DFT results

RPBE run on BaGePd (No. 198), (1 1 0) surface finished: OH adsorption energy (RPBE) = -1.23 eV
r²SCAN run on CaCu4P2 (No. 136), (2 0 1) surface finished: workfunction = 4.18 eV
r2SCAN+rVV10 run on In3Mg6Pd (No. 11) finished: mean atomic volume = 20.8 Å3/atom
r2SCAN+rVV10 run on Ca6N2Te3 (No. 167), (10-11) surface (remark: may be polar) finished: surface energy γ = 0.96 J/m^2